First-principles data

r²SCAN run on ordered BeAl₀.₅Ga₀.₅SiN₃ [#1] finished: mean electron mass = 0.38 electron masses
vdW-DF3-opt2 run on Sn₂PtSe₆ [#148], 2D form, 1 layer thick finished: mean electron mass = 0.64 electron masses
mTASK run on In₂BP₃ [#119] (remark: doubtful) finished: mean electron mass = 0.27 electron masses
TASK run on KGeVCl₆ [#149] (remark: doubtful: the gap is so narrow that the bands may be inverted) finished: mean electron mass = 3.93 electron masses
LDA run on Cs₂ZrCl₄Br₂ [#12] finished: mean electron mass = 2.21 electron masses
HISS run on Ga₆Se₅S [#8] (remark: doubtful) finished: mean electron mass = 0.38 electron masses
GGA-PBEsol run on LuAP (LuAlO₃) [#221] finished: mean electron mass = 0.43 electron masses
optB88-vdW run on InBiS [#12], 2D form, 2 monolayers finished: mean electron mass = 0.18 electron masses
r²SCAN run on In₄Al₂P₂Sb₃As [#6] finished: mean electron mass = 0.06 electron masses
rev-vdW-DF2 run on Na3Ag2AuC6 [C2/m] finished: mean electron mass = 0.34 electron masses
rVV10 run on YZnPS [R-3m], sheet, 2 layers finished: mean electron mass = 0.11 electron masses
r2SCAN+D3(BJ) run on WSTe [#160], 2D form, 2 monolayers (remark: doubtful) finished: mean electron mass = 0.44 electron masses
HSE run on CaPb₂SnS₄ [#10] (remark: doubtful) finished: mean electron mass = 0.15 electron masses
HSE12 run on HBiSe₂O₆ [#36] finished: mean electron mass = 0.85 electron masses
r2SCAN+D3(BJ) run on V₂Se₃SH₂ [#6] (remark: doubtful) finished: mean electron mass = 0.86 electron masses
LDA run on HfTeSCl₂ [#8] finished: mean electron mass = 0.46 electron masses
LDA run on Ga3Al2PAs4 [Cm] finished: mean electron mass = 0.07 electron masses
vdW-DF-cx run on PdGeS₂Te [#12] finished: mean electron mass = 0.33 electron masses
r2SCAN+SOC run on Na₂PtTe₂ [#36] finished: mean electron mass = 0.51 electron masses
GGA-PBEsol run on KAlSeTe [#24] finished: mean electron mass = 0.24 electron masses
HSEsol run on TlNbOBr4 [C2] finished: mean electron mass = 0.84 electron masses
GGA-PBEsol run on Rb₂PdO₂ [#36] finished: mean electron mass = 1.98 electron masses
rVV10 run on HfTeSe₄ [#10], 2D form, 3 monolayers finished: mean electron mass = 0.16 electron masses
HISS run on In₂SiS₂Se [#2], 2D form, 2 monolayers (remark: doubtful) finished: mean electron mass = 0.98 electron masses